Calculated properties

Formula & Symmetry & Case & Method & Result \\
\hline
HfS$_9$SeSn$_4$ & #8 & free-standing 2D crystal, 1 layer & rVV10 & m$_h$* (harmonic average over directions) 0.300 m_e \\
SnC6Si & I-4 & - & r2SCAN & m$_h$* (harmonic average over directions) 0.409 m_e; median energy of optical transitions 7.210 eV \\